{"formula": "NaMg3Pt2Ga2", "sg": "P3m1", "case": "(0001) surface", "xc": "DFT-r2SCAN", "surface energy [J/m^2]": 0.36}
{"formula": "La2SeS2", "sg": "Pnma", "xc": "DFT-r2SCAN", "shear modulus G [GPa]": 35, "elastic modulus (E) [GPa]": 90}
{"formula": "Nb10C7", "sg": "C2/m", "xc": "DFT-r2SCAN", "mean atomic volume [Å³/atom]": 13.0}
{"formula": "RePtAg", "sg": "P4/nmm", "case": "ISPIN = 1", "xc": "DFT-r2SCAN", "mean atomic volume [Å³/atom]": 15.6}
{"formula": "Ce4AlSi3O16", "sg": "P-4m2", "xc": "DFT-r2SCAN", "remark": "the magnetic order is undecided", "net magnetic moment μ [Bohr magnetons per atom]": 0.04}
{"formula": "Rb31RaAcTi7O32", "sg": "P1", "xc": "r²SCANh", "mean atomic volume [Å³/atom]": 21.9}
{"formula": "Mn2As2O7", "sg": "C2", "xc": "DFT-r2SCAN", "shear modulus G [GPa]": 42, "elastic modulus (E) [GPa]": 112}
{"formula": "In4Sb3Se", "sg": "I-42m", "case": "(100) surface", "xc": "r²SCAN+rVV10", "surface energy [J/m^2]": 0.40}
{"formula": "Sb3Te2S2", "sg": "C2/m", "case": "(310) surface", "xc": "r²SCAN+rVV10", "surface energy [J/m^2]": 0.22}
{"formula": "Cs2HfI4Cl2", "sg": "I4/mmm", "xc": "DFT-HSE06", "theoretical energy gap [eV]": 3.08}
{"formula": "Ba3Si2O7", "sg": "C2/c", "xc": "DFT-HSE06", "theoretical energy gap [eV]": 5.88}
{"formula": "Mg5ZnO6", "sg": "C2/m", "case": "(10-1) surface", "xc": "DFT-r2SCAN", "VBM depth below vacuum [eV]": 5.04}
{"formula": "Ac4Mg7Ge6", "sg": "C2/m", "xc": "DFT-r2SCAN", "enthalpy of formation [eV/atom]": -0.61}
{"formula": "Li4Cr2Si3O10", "sg": "C2/c", "xc": "r²SCAN+U", "crystal density [g/cm3]": 3.02, "signed distance to the hull of all other phases (positive above) [meV per atom]": 67}
{"formula": "TiNbAl", "sg": "I4mm", "xc": "DFT-PBEsol", "mean atomic volume [Å³/atom]": 16.5}
{"formula": "BaSrCaH2S2", "sg": "I4mm", "xc": "DFT-r2SCAN", "crystal density [g/cm3]": 3.37, "signed distance to the hull of all other phases (positive above) [meV per atom]": 71, "cohesive energy (E_coh) [eV/atom]": 3.97}
{"formula": "YB3C3", "sg": "Pm-3n", "xc": "DFT-HSE06", "theoretical energy gap [eV]": 1.03}
{"formula": "CaNdGa3O7", "sg": "P21", "xc": "DFT-HSE06", "remark": "4f levels left out", "theoretical smallest direct gap [eV]": 4.94}
{"formula": "Pd8B", "sg": "Fm-3m", "xc": "DFT-r2SCAN", "mean atomic volume [Å³/atom]": 14.3}
{"formula": "Ag8Ta7PoF48", "sg": "Cmmm", "xc": "DFT-r2SCAN", "mean atomic volume [Å³/atom]": 14.7}
{"formula": "La3SnC", "sg": "Pnma", "case": "(103) surface", "xc": "DFT-r2SCAN", "work function [eV]": 2.92}
{"formula": "BeZrI6", "sg": "Cm", "xc": "DFT-r2SCAN", "enthalpy of formation [eV/atom]": -0.89}
{"formula": "GeI2", "sg": "Fddd", "case": "Te on I's site", "xc": "r²SCAN+rVV10, against HSE06's band edges", "donor ionization energy [eV]": 2.34, "acceptor transition level of the dopant relative to the valence-band maximum [eV]": 0.32, "deepest defect level measured from the nearest band edge [eV]": 0.32}
{"formula": "La4Ti3O12", "sg": "P-3", "xc": "DFT-r2SCAN", "crystal density [g/cm3]": 6.18, "signed distance to the hull of all other phases (positive above) [meV per atom]": 41, "cohesive energy (E_coh) [eV/atom]": 6.98}